When solid Cr(C16H22Si2) (C16H22Si2 has SMILES C[Si](C)(c1ccccc1)[Si](C)(C)c1ccccc1) (molecular solid, orthorhombic Pnma, 4 formula units per unit cell) is calculated with PBE0-D4//rev-vdW-DF2 (remark: the same calculation in rev-vdW-DF2 missed its lab check on differences between like compounds), the static sublimation energy without vibrational contributions is 110.2 kJ mol⁻¹, the enthalpy of sublimation at 298 K is 105.3 kJ mol⁻¹ and the van der Waals (D4) contribution to the static-lattice sublimation energy is 122.0 kJ mol⁻¹.